DFT results

a-In–Ga–Zn–O with cation ratio In:Ga:Zn = 1:3:2, Ga atom (neighbours O at 1.83, 1.83 and 1.94 Å; H at 1.55 Å; nearest metal Zn at 2.78 Å; 1.55 Å from the defect) at interstitial H (charge -1; as H on metal; nearest metals Ga at 1.6 Å, Zn at 2.3 Å, Zn at 2.4 Å, Ga at 2.7 Å and Zn at 3.1 Å) by LAK on r2SCAN geometries (remark: such values missed their lab check; a learned potential made the glass; usually not the lowest form at this charge) => nuclear quadrupole coupling constant C_Q of ⁷¹Ga 22.9 MHz, electric-field-gradient (EFG) asymmetry η 0.65